Calculated properties

formula & space group & system & theory & principal ¹⁷O hyperfine value (smallest in size) [MHz] & principal ¹⁷O hyperfine value (middle in size) [MHz] & principal ¹⁷O hyperfine value (largest in size) [MHz] & core-polarization part of the isotropic ¹⁷O hyperfine coupling [MHz] \\
\hline
quartz (silica) & P3$_{2}$21, #154 & Cu interstitial (Cu$_{\mathrm{i}}$), charge +2, spin 1/2, about C1 symmetry, nucleus: O with 2 Si at 1.63 to 1.66 Å, 2.44 Å from the atom with the most spin & HSE06 & -6.49 & -6.58 & -14.3 & 1.57 \\